## amorphous InGaZnO4 of low density (5.53 g/cm³), O atom (neighbours Ga at 1.90 Å (which has 4 O), Ga at 1.95 Å (4 O), Zn at 2.09 Å (4 O), In at 2.31 Å (4 O); 2.86 Å from the defect) at an O vacancy (charge +2; the missing O was bonded to 1 In and 2 Ga; nearest metals In at 2.1 Å, Ga at 2.6 Å, Ga at 2.6 Å, In at 3.3 Å and Zn at 3.4 Å), 1 eV broadening, energy scale calibrated to ZnO's measured peak
r²SCAN with half a core hole results
remark: such values missed their lab check; a learned potential made the glass
O K-edge absorption onset at a cross section of 0.25 Mb: 532.66 eV
center of mass of the O K-edge XAS spectrum between 528 and 548 eV: 538.89 eV
O K-edge XANES peak energy (peak 1 of 3): 534.6 eV
E_peak (O K-edge XAS, 2nd of 3 peaks): 536.8 eV
O K-edge XANES peak position (peak 3 of 3): 542.8 eV

## amorphous gallium zinc oxide with an atomic Ga:Zn ratio of 1:1, O atom (neighbours Ga at 1.83 Å (which has 4 O), Zn at 1.87 Å (4 O), Zn at 1.91 Å (4 O)), undefected host, quenched structure no. 3, broadening width 1 eV, energies corrected to reproduce the experimental peak in ZnO
LAK with a full core hole on r²SCAN geometries results
remark: such values missed their lab check; a learned potential made the glass
O K-edge absorption onset at a cross section of 0.25 Mb: 532.24 eV
center of mass of the O K-edge XAS spectrum between 528 and 548 eV: 538.59 eV
O K-edge XANES peak energy (peak 1 of 3): 533.8 eV
E_peak (O K-edge XAS, 2nd of 3 peaks): 541.1 eV
O K-edge XANES peak position (peak 3 of 3): 545.5 eV

## amorphous indium gallium oxide with an atomic In:Ga ratio of 2:1, O atom (neighbours Ga at 1.99 Å (which has 5 O), In at 2.09 Å (4 O), In at 2.15 Å (5 O), In at 2.65 Å (6 O)), quenched structure 4 without defects, reorganized into a lower-energy form, spectrum broadened by 1 eV, energy scale aligned using the measured ZnO peak
LAK with a full core hole on r²SCAN geometries results
remark: such values missed their lab check; a learned potential made the glass
O K-edge absorption onset at a cross section of 0.25 Mb: 530.64 eV
center of mass of the O K-edge XAS spectrum between 528 and 548 eV: 538.29 eV
O K-edge XANES peak energy (peak 1 of 3): 532.7 eV
E_peak (O K-edge XAS, 2nd of 3 peaks): 534.5 eV
O K-edge XANES peak position (peak 3 of 3): 539.8 eV

## amorphous indium zinc oxide with an atomic In:Zn ratio of 2:1, O atom (neighbours In at 2.13 Å (which has 6 O), In at 2.17 Å (5 O), In at 2.18 Å (5 O), In at 2.24 Å (5 O)), undefected host, quenched structure no. 2, broadening width 1 eV, energies corrected to reproduce the experimental peak in ZnO
r²SCAN with a full core hole results
remark: such values missed their lab check; a learned potential made the glass
O K-edge absorption onset at a cross section of 0.25 Mb: 531.51 eV
center of mass of the O K-edge XAS spectrum between 528 and 548 eV: 538.29 eV
O K-edge XANES peak energy (peak 1 of 2): 533.2 eV
E_peak (O K-edge XAS, 2nd of 2 peaks): 539.6 eV